Calculated properties

When a surface Hf atom (bonded to 5 O and N, and to Cl of the adsorbate; 1.2 Å below the adsorbate-free surface's top heavy atom) beside reacted Cl2 (split into Cl (on Hf) and Cl (on N)) on aminated monoclinic HfO2(001) with 3.8 × 10¹⁴ cm⁻² bridging NH2 and 3.8 × 10¹⁴ cm⁻² bridging OH (adsorption density 0.95 nm⁻²) is calculated with HSE06 ΔSCF on r2SCAN+rVV10 geometries (remark: its lab check passed, but had no case like this; the surface is metastable, as it has a lower form; its calibration, in a metal, may not carry over; other products may be lower; less sure for a transition metal in a compound), the Hf 4f7/2 core ionization energy (relative to the vacuum level of the surface with no adsorbate, calibrated using one experimental peak) is 20.95 eV.